Calculated properties

- gaseous MoCl5(NH2), name: amidopentachloromolybdenum: ωB97X-D3(BJ) zero-point energy 0.931 eV
- gaseous SnMe4⁺, doublet, cation of: tetramethyltin: ωB97X-D3(BJ) zero-point energy 3.868 eV
- gaseous Fe(O2CH)2, name: bis(formato)iron: ωB97X-D3(BJ) zero-point energy 1.288 eV
- gaseous WF2(NH2)⁻, triplet, anion of: amidodifluorotungsten: ωB97X-D3(BJ) zero-point energy 0.764 eV, lowest harmonic wavenumber 128 cm-1, highest harmonic wavenumber 3607 cm-1
- gaseous FeOBr⁻, quintet, anion of: bromooxoiron: ωB97X-D3(BJ) zero-point energy 0.084 eV
- gaseous MoOClBr⁻, doublet, anion of: bromochlorooxomolybdenum: ωB97X-D3(BJ) zero-point energy 0.128 eV
- gaseous dioxane, name: 1,4-dioxane: ωB97X-D3(BJ) zero-point energy 3.369 eV
- gaseous InF2⁺, singlet, cation of: indium difluoride: ωB97X-D3(BJ) zero-point energy 0.108 eV
- gaseous TiCl3(acac)⁻, doublet, anion of: (acetylacetonato)trichlorotitanium: ωB97X-D3(BJ) zero-point energy 3.173 eV
- gaseous GeH2(CO)⁺, doublet, cation of: carbonyldihydridogermanium: ωB97X-D3(BJ) zero-point energy 0.595 eV, lowest harmonic wavenumber 240 cm-1, highest harmonic wavenumber 2347 cm-1
- gaseous Ta(OH)⁻, quartet, anion of: hydroxotantalum: ωB97X-D3(BJ) zero-point energy 0.302 eV
- gaseous Sr(allyl)2⁺, doublet, cation of: bis(allyl)strontium: ωB97X-D3(BJ) zero-point energy 3.714 eV